Relaxed structures from a DFT study of interstitial Cu at the threading screw (c-type) dislocation in GaN (P63mc)

They can include metastable forms and reference structures, such as a clean host or a free molecule. Learned potentials proposed many of the starting structures, and made any amorphous part.

The defect in the dipole's cell (CuGa336N336, charge +1), relaxed in r2SCAN:
673
Lattice="17.5781 -19.2567 2.5678 20.6375 19.2567 -2.5087 0 0 10.3674" pbc="T T T"
N 16.971 10.521 -1.359
N 15.385 13.281 -1.427
N 20.146 10.54 -1.252
N 23.314 10.563 -1.299
N 24.893 13.336 -1.286
N 18.559 13.292 -1.212
N 21.724 13.319 -1.166
N 20.121 16.076 -0.957
N 23.291 16.094 -0.99
Ga 13.751 8.683 -0.936
Ga 26.508 8.754 -0.861
Ga 15.348 11.432 -0.827
Ga 15.345 5.94 -0.67
Ga 24.913 5.995 -0.657
Ga 16.942 8.689 -0.698
Ga 23.325 8.729 -0.659
Ga 24.919 11.486 -0.722
Ga 20.137 8.707 -0.603
Ga 18.541 11.44 -0.636
Ga 21.731 11.466 -0.6
Ga 16.947 14.174 -0.609
Ga 18.542 5.956 -0.516
Ga 21.731 5.973 -0.51
Ga 20.13 14.202 -0.472
Ga 23.32 14.223 -0.509
Ga 16.954 3.208 -0.333
Ga 20.144 3.22 -0.281
Ga 23.323 3.24 -0.341
Ga 18.524 16.939 -0.258
N 4.246 3.237 -0.245
Ga 21.706 16.961 -0.227
Ga 12.196 0.462 0.018
Ga 15.385 0.467 -0.011
Ga 18.569 0.469 -0.001
Ga 21.742 0.479 0.005
Ga 24.893 0.507 -0.027
N 7.492 3.224 0.058
N 9.26 0.388 0.236
Ga 2.635 2.285 0.242
N 32.885 3.273 0.177
Ga 23.38 -2.27 0.363
Ga 5.826 2.283 0.356
Ga 13.825 -2.277 0.485
Ga 34.501 2.263 0.458
N 9.05 5.937 0.494
Ga 26.557 -2.262 0.574
N 31.246 5.98 0.557
Ga 31.293 2.297 0.72
N 10.617 8.683 0.678
Ga 24.974 -5.034 0.759
N 8.944 -3.136 0.784
N 10.738 3.205 0.801
N 29.606 3.234 0.775
N 29.66 8.742 0.777
N 7.427 -5.913 0.932
Ga 12.244 -5.01 0.921
Ga 10.632 -2.236 0.943
Ga 9.049 2.38 0.869
Ga 7.392 5.024 0.87
Ga 32.903 5.074 0.959
N 12.222 5.931 0.959
N 28.073 5.977 0.99
N 13.793 8.678 1.019
Ga 28.142 -5.046 1.142
N 31.396 -3.195 1.079
Ga 8.983 7.764 1.138
N 26.486 8.739 1.093
N 15.392 11.414 1.126
Ga 10.651 -7.749 1.167
N 24.898 11.5 1.232
N 5.81 -3.158 1.32
N 15.373 5.908 1.287
N 24.909 5.953 1.297
N 16.967 8.671 1.256
N 20.144 8.692 1.35
N 23.317 8.718 1.295
N 18.563 11.434 1.317
N 16.999 14.157 1.344
Ga 29.739 -7.812 1.416
Ga 9.061 -4.972 1.375
Ga 29.715 -2.293 1.427
N 13.8 3.129 1.43
N 26.512 3.165 1.368
Ga 10.582 5.014 1.383
Ga 29.719 5.054 1.412
N 18.555 5.923 1.439
N 21.735 5.94 1.444
N 21.728 11.474 1.354
N 23.308 14.253 1.446
Ga 7.473 -7.753 1.518
N 34.548 -3.207 1.47
Ga 12.163 7.771 1.521
N 20.141 14.226 1.482
Ga 31.329 -5.065 1.637
N 16.974 3.159 1.623
N 23.339 3.179 1.616
Ga 28.114 7.823 1.587
Ga 13.756 10.513 1.621
N 7.159 -0.368 1.666
N 28.246 0.351 1.653
N 20.157 3.174 1.674
Ga 26.521 10.576 1.734
N 18.548 16.978 1.7
N 21.712 17.001 1.728
Ga 5.873 -5.023 1.792
N 4.161 -0.39 1.81
Ga 26.531 5.054 1.845
Ga 15.348 7.768 1.824
Ga 15.37 13.225 1.802
Ga 7.395 -2.248 1.893
N 1.024 -0.411 1.857
N 32.923 -0.434 1.852
N 36.081 -0.423 1.916
N 15.414 0.391 1.944
N 24.968 0.408 1.933
Ga 28.152 2.291 1.875
Ga 13.752 5.018 1.858
Ga 24.931 7.812 1.865
Ga 16.954 10.507 1.872
Ga 23.336 10.558 1.931
Ga 24.928 13.322 1.942
N 29.529 -0.349 1.955
N 12.249 0.285 1.974
N 18.589 0.415 1.955
N 21.774 0.422 1.962
Ga 12.229 2.215 2.049
Ga 18.547 7.779 1.988
Ga 21.742 7.796 2.002
Ga 20.148 10.528 1.98
Ga 18.563 13.245 2.022
Ga 32.93 -2.362 2.08
Ga 16.951 5.033 2.089
Ga 23.34 5.055 2.091
Ga 21.738 13.295 2.064
Ga 4.248 -2.278 2.191
N 2.616 2.35 2.198
Ga 20.147 5.045 2.159
Ga 23.323 16.056 2.237
N 15.409 -16.02 2.346
N 18.612 -16.022 2.267
N 17.017 -2.336 2.277
N 20.208 -2.328 2.253
N 23.406 -2.33 2.322
Ga 8.803 0.344 2.312
Ga 15.381 2.284 2.311
Ga 24.943 2.308 2.282
N 5.802 2.379 2.306
Ga 20.136 16.03 2.27
N 13.837 -2.36 2.437
Ga 18.564 2.296 2.391
Ga 21.752 2.305 2.391
N 34.451 2.335 2.418
N 17.007 -13.283 2.532
N 20.212 -13.286 2.521
N 18.615 -5.069 2.484
N 21.808 -5.068 2.522
N 26.629 -2.378 2.55
N 18.611 -10.546 2.619
N 17.016 -7.804 2.642
N 20.213 -7.808 2.616
N 15.42 -5.075 2.592
Ga 31.346 0.423 2.57
Ga 2.603 0.46 2.596
Ga 5.715 0.474 2.588
N 13.814 -13.259 2.72
N 23.422 -13.299 2.69
N 21.814 -10.552 2.684
N 15.415 -10.534 2.715
N 23.409 -7.814 2.743
N 24.999 -5.072 2.714
Ga 17.004 -0.453 2.696
Ga 26.538 -0.466 2.7
Ga 20.179 -0.448 2.695
Ga 23.359 -0.441 2.715
Ga 34.509 0.432 2.673
Ga 37.665 0.448 2.673
Ga 17.028 -16.975 2.825
N 13.816 -7.805 2.817
Ga 13.845 -0.458 2.752
N 8.963 2.27 2.827
N 31.249 2.309 2.775
N 7.42 5.055 2.823
N 25.011 -10.57 2.905
N 12.232 -5.085 2.873
N 10.677 -2.42 2.903
N 32.852 5.067 2.908
N 12.207 -10.522 2.954
N 26.589 -7.838 3.011
Ga 18.614 -3.2 2.975
Ga 21.795 -3.196 3.002
Ga 4.202 3.21 2.982
Ga 18.613 -14.22 3.079
N 10.611 -7.761 3.124
N 28.17 -5.146 3.095
Ga 15.443 -3.205 3.07
Ga 10.716 -0.533 3.108
N 9.029 7.757 3.096
Ga 15.433 -14.216 3.173
Ga 21.793 -14.225 3.153
Ga 20.203 -11.467 3.248
Ga 17.029 -5.952 3.211
Ga 20.205 -5.954 3.179
Ga 24.977 -3.191 3.16
Ga 17.023 -11.462 3.262
Ga 18.616 -8.709 3.265
Ga 21.793 -8.714 3.319
Ga 23.379 -5.957 3.295
N 9.009 -4.985 3.336
Ga 7.376 3.176 3.272
Ga 32.86 3.178 3.312
N 10.627 4.964 3.344
Ga 23.38 -11.48 3.399
Ga 13.843 -11.437 3.434
Ga 15.437 -8.701 3.364
N 29.782 -7.832 3.372
Ga 13.855 -5.962 3.398
Ga 12.301 -3.233 3.372
N 29.85 -2.64 3.351
N 29.657 5.008 3.372
Ga 24.963 -8.736 3.524
N 7.433 -7.747 3.475
N 12.205 7.742 3.479
N 28.074 7.798 3.541
Ga 12.242 -8.685 3.601
Ga 26.528 -6.002 3.578
N 31.41 -5.131 3.586
Ga 28.121 -3.334 3.641
N 13.791 10.514 3.577
Ga 10.656 -11.442 3.736
Ga 10.655 -5.921 3.743
Ga 8.979 5.916 3.719
N 26.489 10.569 3.688
Ga 28.144 -8.739 3.846
N 5.842 -4.976 3.75
N 28.003 2.258 3.839
N 13.798 4.979 3.815
N 26.472 5.038 3.798
Ga 31.295 5.959 3.783
N 15.379 7.754 3.779
N 24.901 7.801 3.818
N 16.968 10.525 3.826
N 15.378 13.287 3.756
Ga 9.064 -8.678 3.93
N 7.425 -2.168 3.852
Ga 29.553 -0.874 3.891
N 18.557 7.772 3.94
Ga 10.571 8.683 3.906
N 20.143 10.544 3.933
N 23.315 10.561 3.885
N 24.893 13.331 3.898
Ga 29.74 -6.007 3.992
Ga 9.078 -3.157 3.988
N 33.04 -2.443 4.015
N 12.241 2.174 3.993
Ga 10.563 3.132 3.994
Ga 29.701 3.167 3.981
N 16.97 5.006 4.042
N 23.313 5.035 4.043
N 21.73 7.789 3.955
Ga 29.702 8.734 4.004
N 18.548 13.302 3.977
N 21.72 13.322 4.018
N 4.251 -2.231 4.147
N 20.145 5.022 4.112
Ga 7.477 -5.92 4.16
N 24.887 2.277 4.233
Ga 12.154 5.921 4.187
Ga 28.109 5.974 4.198
Ga 13.75 8.684 4.248
N 20.107 16.084 4.226
N 23.286 16.094 4.194
Ga 31.361 -3.345 4.321
N 15.385 2.244 4.265
N 18.562 2.262 4.345
N 21.734 2.272 4.344
Ga 26.519 8.736 4.319
N 31.329 -0.178 4.392
Ga 15.345 11.436 4.357
Ga 5.894 -3.172 4.546
N 2.64 0.501 4.548
N 5.843 0.535 4.52
Ga 15.345 5.94 4.514
Ga 24.922 5.987 4.525
Ga 16.942 8.692 4.486
Ga 23.329 8.727 4.524
Ga 24.922 11.48 4.461
N 20.156 -0.485 4.648
N 34.506 0.478 4.632
N 37.672 0.491 4.63
Ga 26.51 3.255 4.587
Ga 20.137 8.709 4.581
Ga 18.537 11.446 4.551
Ga 21.73 11.467 4.584
Ga 16.931 14.188 4.586
Ga 34.572 -3.332 4.715
N 13.775 -0.508 4.708
N 16.977 -0.491 4.651
N 23.307 -0.485 4.667
N 26.373 -0.505 4.654
Ga 13.743 3.194 4.653
Ga 18.542 5.956 4.668
Ga 21.734 5.973 4.673
Ga 20.125 14.207 4.713
Ga 23.318 14.222 4.675
N 17.003 -16.919 4.783
Ga 27.972 0.506 4.833
Ga 23.327 3.24 4.84
N 18.598 -3.226 4.93
Ga 33.07 -0.723 4.908
Ga 7.502 -0.402 4.905
N 4.242 3.238 4.939
Ga 16.954 3.208 4.85
Ga 20.145 3.221 4.902
Ga 18.505 16.949 4.926
N 18.603 -14.176 5.033
N 15.392 -3.229 5.027
N 21.799 -3.228 4.958
Ga 4.256 -0.449 5.044
Ga 21.699 16.962 4.958
N 15.407 -14.183 5.128
N 21.798 -14.17 5.106
N 20.209 -5.966 5.133
N 25.002 -3.234 5.12
Ga 1.06 -0.465 5.087
Ga 36.104 -0.487 5.144
N 10.46 -0.404 5.089
N 17.006 -11.441 5.215
N 20.206 -11.441 5.201
N 18.608 -8.703 5.218
N 17.005 -5.962 5.164
Ga 12.195 0.461 5.202
Ga 15.383 0.466 5.173
Ga 18.566 0.469 5.183
Ga 21.732 0.48 5.19
Ga 24.869 0.507 5.158
N 7.491 3.225 5.242
N 15.405 -8.696 5.317
N 21.811 -8.71 5.273
N 23.411 -5.975 5.251
N 12.164 -3.2 5.335
N 32.805 3.295 5.311
N 23.407 -11.457 5.353
N 13.806 -11.435 5.387
N 13.795 -5.955 5.354
N 9.259 0.388 5.42
Ga 2.63 2.286 5.425
Ga 18.605 -16.051 5.496
N 25.008 -8.733 5.48
N 26.601 -5.987 5.537
Ga 17.006 -2.282 5.506
Ga 20.192 -2.28 5.482
Ga 23.372 -2.271 5.548
Ga 5.825 2.284 5.54
Ga 15.425 -16.06 5.579
N 12.199 -8.692 5.557
N 28.205 -3.227 5.608
Ga 34.438 2.277 5.626
N 10.611 -11.459 5.694
N 10.589 -5.926 5.702
Ga 18.611 -5.032 5.715
Ga 13.824 -2.279 5.669
N 9.051 5.942 5.678
N 31.229 5.991 5.745
Ga 17.019 -13.297 5.761
Ga 20.197 -13.296 5.75
Ga 18.611 -10.541 5.85
N 28.194 -8.744 5.803
Ga 20.205 -7.788 5.847
Ga 15.427 -5.031 5.823
Ga 21.794 -5.034 5.752
Ga 26.54 -2.257 5.758
Ga 13.846 -13.288 5.935
Ga 23.376 -13.308 5.918
Ga 15.432 -10.533 5.943
Ga 21.793 -10.547 5.914
N 9.02 -8.691 5.886
Ga 17.023 -7.783 5.873
Ga 24.968 -5.035 5.944
N 10.62 8.695 5.862
Ga 13.835 -7.778 6.047
Ga 23.386 -7.797 5.973
N 29.781 -5.977 5.951
N 8.943 -3.139 5.968
N 10.737 3.207 5.985
N 29.56 3.259 5.956
N 29.653 8.748 5.96
Ga 24.976 -10.568 6.135
N 7.428 -5.919 6.116
Ga 12.242 -5.013 6.105
Ga 10.631 -2.238 6.127
Ga 30.93 0.282 6.105
Ga 9.048 2.381 6.054
Ga 7.393 5.026 6.054
Ga 32.918 5.129 6.119
N 12.222 5.936 6.143
Ga 12.242 -10.529 6.18
Ga 26.559 -7.81 6.244
N 28.032 6.002 6.152
N 13.793 8.688 6.203
Ga 28.128 -5.051 6.335
N 31.342 -3.187 6.26
Ga 8.986 7.77 6.322
N 26.474 8.749 6.273
N 15.388 11.438 6.31
Ga 10.65 -7.757 6.35
Ga 31.315 2.724 6.367
N 16.964 8.681 6.439
N 24.894 11.504 6.415
N 5.808 -3.161 6.504
N 26.488 3.188 6.544
N 15.372 5.913 6.47
N 24.897 5.962 6.48
N 20.138 8.701 6.534
N 23.311 8.723 6.478
N 18.553 11.456 6.503
N 21.724 11.479 6.537
N 16.975 14.219 6.536
Ga 29.736 -7.814 6.6
Ga 9.06 -4.975 6.559
N 13.8 3.131 6.614
Ga 10.582 5.017 6.566
Ga 29.665 5.121 6.593
N 18.552 5.928 6.622
N 21.729 5.946 6.627
N 23.305 14.254 6.629
Ga 7.475 -7.76 6.701
N 34.505 -3.184 6.672
Ga 29.653 -2.348 6.673
Ga 12.164 7.777 6.704
N 20.137 14.233 6.665
Ga 31.32 -5.065 6.815
N 7.157 -0.369 6.849
N 28.135 0.37 6.8
N 16.973 3.161 6.807
N 23.33 3.185 6.797
Ga 28.099 7.841 6.768
Ga 13.756 10.525 6.805
N 32.81 -0.416 6.921
N 20.154 3.176 6.857
Ga 26.516 10.583 6.917
N 18.553 16.993 6.876
N 21.711 17.001 6.912
Ga 5.873 -5.026 6.976
N 1.01 -0.409 7.042
N 4.156 -0.39 6.994
Ga 13.751 5.021 7.041
Ga 26.513 5.069 7.036
Ga 15.347 7.773 7.008
Ga 24.924 7.819 7.049
Ga 15.364 13.252 6.99
Ga 7.393 -2.25 7.077
N 36.04 -0.405 7.103
N 29.4 -0.326 7.054
N 15.413 0.392 7.128
N 18.588 0.416 7.139
N 21.77 0.424 7.146
N 24.96 0.417 7.121
Ga 28.101 2.314 7.084
Ga 16.949 10.519 7.056
Ga 23.331 10.562 7.115
Ga 24.925 13.325 7.126
N 12.248 0.286 7.158
Ga 12.229 2.216 7.232
Ga 18.544 7.784 7.171
Ga 21.736 7.802 7.185
Ga 20.14 10.54 7.163
Ga 18.545 13.276 7.203
Ga 21.733 13.299 7.247
Ga 32.873 -2.314 7.292
Ga 16.949 5.036 7.272
Ga 20.143 5.048 7.342
Ga 23.331 5.061 7.274
Ga 4.245 -2.279 7.375
N 20.21 -2.327 7.437
N 2.613 2.35 7.38
Ga 23.321 16.057 7.421
N 15.379 -16.03 7.539
N 18.601 -16.024 7.452
N 17.018 -2.336 7.461
N 23.412 -2.326 7.507
Ga 8.801 0.343 7.495
Ga 15.38 2.285 7.495
Ga 24.929 2.317 7.466
N 5.8 2.378 7.489
Ga 20.13 16.034 7.454
N 13.836 -2.359 7.62
Ga 18.563 2.297 7.574
Ga 21.747 2.307 7.575
N 34.417 2.37 7.594
N 17.004 -13.286 7.716
N 20.211 -13.286 7.705
N 18.617 -5.068 7.668
N 21.813 -5.067 7.707
N 26.642 -2.344 7.737
N 18.611 -10.546 7.803
N 17.018 -7.803 7.825
N 20.215 -7.807 7.8
N 15.421 -5.075 7.776
Ga 2.596 0.46 7.779
Ga 5.713 0.473 7.771
N 23.423 -13.295 7.875
N 13.821 -13.245 7.89
N 15.417 -10.531 7.895
N 21.816 -10.55 7.868
N 23.414 -7.808 7.928
N 25.01 -5.06 7.898
Ga 13.844 -0.457 7.936
Ga 17.004 -0.453 7.88
Ga 20.178 -0.447 7.879
Ga 23.357 -0.437 7.899
Ga 26.53 -0.444 7.909
Ga 34.463 0.448 7.871
Ga 37.649 0.451 7.861
Ga 17.013 -16.976 8.008
N 13.816 -7.805 8
N 8.963 2.269 8.01
N 7.42 5.055 8.007
N 25.016 -10.558 8.091
N 12.204 -10.521 8.137
N 12.232 -5.084 8.056
N 10.677 -2.419 8.087
Cu 31.786 0.98 8.08
N 32.883 5.178 8.073
N 26.604 -7.805 8.199
Ga 18.616 -3.199 8.159
Ga 21.8 -3.195 8.185
N 31.206 2.764 8.248
Ga 4.201 3.21 8.166
Ga 18.611 -14.22 8.263
Ga 21.794 -14.223 8.337
N 10.609 -7.76 8.307
N 28.207 -5.049 8.294
Ga 15.444 -3.204 8.254
Ga 24.995 -3.18 8.342
Ga 10.715 -0.532 8.291
N 9.031 7.758 8.279
Ga 15.43 -14.216 8.356
Ga 17.023 -11.462 8.445
Ga 20.204 -11.466 8.432
Ga 18.617 -8.708 8.449
Ga 17.031 -5.951 8.394
Ga 20.209 -5.952 8.362
Ga 15.44 -8.698 8.546
Ga 21.797 -8.711 8.503
Ga 23.389 -5.951 8.479
N 9.008 -4.984 8.519
Ga 7.376 3.175 8.455
N 10.627 4.965 8.527
N 29.608 5.132 8.542
Ga 23.385 -11.473 8.583
Ga 13.848 -11.423 8.615
N 29.786 -7.805 8.557
Ga 13.855 -5.961 8.581
Ga 12.302 -3.232 8.555
N 29.934 -2.397 8.62
Ga 32.983 3.361 8.626
Ga 24.975 -8.72 8.707
N 7.43 -7.744 8.658
N 12.205 7.742 8.662
N 28.058 7.837 8.724
Ga 12.242 -8.681 8.784
Ga 26.559 -5.957 8.76
N 31.412 -5.074 8.767
N 13.793 10.514 8.76
Ga 10.651 -11.426 8.923
Ga 10.655 -5.919 8.927
N 5.841 -4.975 8.934
Ga 28.201 -3.212 8.858
Ga 8.979 5.916 8.902
N 26.483 10.583 8.872
Ga 28.151 -8.724 9.03
N 7.425 -2.168 9.035
N 27.981 2.294 9.017
N 13.798 4.979 8.998
N 26.464 5.057 8.991
Ga 31.29 6.002 8.968
N 15.38 7.753 8.963
N 24.896 7.809 9.003
Ga 9.061 -8.672 9.114
Ga 29.871 -0.513 9.093
N 18.557 7.771 9.124
N 21.729 7.789 9.138
Ga 10.572 8.684 9.09
Ga 29.751 -5.975 9.177
Ga 9.078 -3.157 9.171
N 32.996 -2.241 9.239
N 12.242 2.174 9.176
Ga 10.564 3.132 9.178
Ga 29.578 3.332 9.221
N 16.97 5.006 9.226
N 23.309 5.036 9.227
Ga 29.698 8.752 9.189
Ga 7.476 -5.918 9.343
N 4.251 -2.232 9.33
N 20.143 5.022 9.295
N 15.385 2.244 9.448
N 24.88 2.28 9.418
Ga 12.154 5.921 9.371
Ga 28.081 6.029 9.404
Ga 31.39 -3.287 9.516
N 18.562 2.262 9.528
N 21.732 2.272 9.528
Ga 5.894 -3.171 9.729
N 2.642 0.501 9.731
N 5.844 0.534 9.703
N 16.979 -0.49 9.834
N 20.163 -0.483 9.833
N 34.518 0.491 9.829
N 37.678 0.493 9.812
Ga 13.743 3.194 9.837
Ga 26.493 3.26 9.778
Ga 34.53 -3.238 9.887
N 13.776 -0.506 9.892
N 23.324 -0.482 9.851
N 26.428 -0.484 9.866
N 31.383 0.539 9.916
N 16.998 -16.916 9.964
Ga 28.061 0.49 10.048
N 18.601 -3.224 10.113
N 21.805 -3.226 10.142
Ga 7.504 -0.402 10.088
N 18.604 -14.175 10.216
N 15.393 -3.226 10.21
Ga 4.257 -0.45 10.227
N 15.408 -14.17 10.311
N 21.799 -14.17 10.289
N 17.008 -5.957 10.347
N 20.212 -5.964 10.316
N 25.013 -3.229 10.302
Ga 1.061 -0.465 10.269
Ga 32.923 -0.5 10.255
Ga 36.101 -0.485 10.323
N 10.461 -0.403 10.272
N 17.009 -11.436 10.399
N 20.208 -11.44 10.384
N 18.611 -8.7 10.402
N 23.416 -5.972 10.435
N 23.409 -11.456 10.536
N 15.412 -8.683 10.499
N 21.813 -8.709 10.456
N 13.797 -5.95 10.537
N 12.165 -3.198 10.518
N 13.82 -11.396 10.568
Ga 18.604 -16.05 10.679
N 12.201 -8.678 10.739
N 25.012 -8.729 10.662
N 26.613 -5.976 10.716
Ga 17.008 -2.281 10.69
Ga 20.195 -2.279 10.665
Ga 15.43 -16.051 10.756
N 28.242 -3.203 10.799
Ga 17.025 -13.293 10.945
Ga 20.198 -13.296 10.934
N 10.611 -11.423 10.878
N 10.589 -5.92 10.886
Ga 18.614 -5.029 10.898
Ga 21.797 -5.033 10.935
Ga 18.615 -10.538 11.034
N 28.198 -8.741 10.987
Ga 20.207 -7.786 11.031
Ga 15.429 -5.028 11.006
Ga 23.377 -13.308 11.101
Ga 13.878 -13.231 11.134
Ga 15.445 -10.514 11.13
Ga 21.795 -10.547 11.097
N 9.019 -8.677 11.069
Ga 17.028 -7.776 11.057
N 29.795 -5.973 11.133
Ga 13.839 -7.771 11.231
Ga 23.389 -7.795 11.156
Ga 24.977 -10.566 11.317
Ga 12.247 -10.51 11.366
Ga 26.563 -7.806 11.424
